First-principles data

At the r2SCAN with HSE06 band edges level, a N dopant on an O site (NO) in cadmium zinc oxide (CdZnO2) (Pna2_1) (site 4a at 0.1 0.14 0.41) shows an unpaired electron count at charge 0 of 1 and an unpaired electron count at charge -1 of 0.00.

At the r2SCAN with HSE06 band edges level, an O-site vacancy (VO) in cerium hafnium oxide (CeHf3O8) (P-1) (site 2i at 0.07 0.98 0.62, in the growth that favours it most) (remark: further charges may be stable) shows an E_form at the VBM (q = +2) of -4.79 eV and an E_form at the VBM (q = +1) of -2.07 eV.